- reaction RhCp(CO)2* → Rh(cyclo[CCHCHCHCH])(CO)2* + H* on Rh(100): RPBE//rev-vdW-DF2 transition-state level on the energy profile, with the gas-phase reactant as zero -1.29 eV
- surface reaction CH$_3$OH* → CH$_3$O* + H* over Ir(111) in the presence of 1.9 adsorbed acac groups per nm², 1.61 nm² cell, acac: acetylacetonate: rev-vdW-DF2 (remark: this method missed its lab check on clean surfaces' barriers; the barrier may be too high, as the path starts above the reactants' lowest state; any barrier to entering the layer is left out) transition-state level on the energy profile, with the gas-phase reactant as zero -0.05 eV
- dissociation of adsorbed CH$_3$CH$_2$OH into adsorbed CH$_3$CH$_2$O and H on O-precovered Ru(0001) (9.8 O atoms per nm²), 1.02 nm² cell: rev-vdW-DF2 (remark: this method missed its lab check on clean surfaces' barriers; any barrier to entering the layer is left out) transition-state level on the energy profile, with the gas-phase reactant as zero 0.04 eV
- reaction Cu(P(CH3)3)(Cp)* → Cu(cyclo[CCHCHCHCH])(P(CH3)3)* + H* on Al-terminated θ-CuAl2(001) precovered with 6.0 C2H5 per nm², 1.83 nm² cell: r²SCAN+rVV10//rev-vdW-DF2 (remark: the same calculation in rev-vdW-DF2 missed its lab check on clean surfaces' barriers; the barrier may be too high, as the path starts above the reactants' lowest state; the surface itself rearranges; the layer rearranges into a higher form than its reference, and a lower one may exist; the search may have missed a lower arrangement of the layer) transition-state level on the energy profile, with the gas-phase reactant as zero 2.10 eV